DFT results

Calculations on TiVO4 (I-4m2) (initial space group Imm2) with DFT-LDA yield a ρ of 4.231 g/cm³, a mean nearest-neighbor separation of 1.895 Å, a lattice constant a of 3.721 Å, a c lattice constant of 9.229 Å and a shortest interatomic distance involving V of 1.887 Å.
Calculations on TiZn2 (I4/mmm) with GGA-PBEsol yield a ρ of 6.858 g/cm³, a mean nearest-neighbor separation of 2.664 Å, a lattice constant a of 2.796 Å, a c lattice constant of 11.06 Å and a shortest interatomic distance involving Zn of 2.625 Å.
With GGA-PBEsol, we obtain for NbWSi4 (F222) a ρ of 7.731 g/cm³, a mean nearest-neighbor separation of 2.530 Å, a lattice constant a of 4.669 Å, a cell parameter along the b axis of 8.294 Å, a c lattice constant of 8.633 Å and a mean bond length between the Nb site and its 14 nearest neighbours of 2.823 Å.
With DFT-LDA, we obtain for PdNiSi2 (Pmn21) a ρ of 7.069 g/cm³, a mean nearest-neighbor separation of 2.315 Å, a lattice constant a of 3.384 Å, a cell parameter along the b axis of 5.323 Å, a c lattice constant of 5.772 Å and a mean bond length between the Si site and its 8 nearest neighbours of 2.479 Å.
Calculations on TiWC2 (R-3m) with DFT-LDA yield a ρ of 10.81 g/cm³, a mean nearest-neighbor separation of 2.138 Å, a lattice constant a of 3.024 Å, a c lattice constant of 14.89 Å and a mean bond length between the Ti site and its 6 nearest neighbours of 2.134 Å.
With r2SCAN meta-GGA, we obtain for Ge11C (Cm) a ρ of 5.389 g/cm³, a mean nearest-neighbor separation of 2.301 Å, a lattice constant a of 16.93 Å, a cell parameter along the b axis of 3.892 Å, a c lattice constant of 7.791 Å and a β (conventional cell) of 103.2 deg.
With GGA-PBE, we obtain for GaAlAs2 (Cm) (Cm-type ordering) a ρ of 4.329 g/cm³, a mean nearest-neighbor separation of 2.483 Å, a lattice constant a of 21.08 Å, a cell parameter along the b axis of 4.061 Å, a c lattice constant of 7.028 Å and a β (conventional cell) of 109.4 deg.
With DFT-LDA, we obtain for Ta3B2Si (P-3m1) a ρ of 12.39 g/cm³, a mean nearest-neighbor separation of 2.301 Å, a lattice constant a of 3.244 Å, a c lattice constant of 8.714 Å and a mean bond length between the B site and its 6 nearest neighbours of 2.257 Å.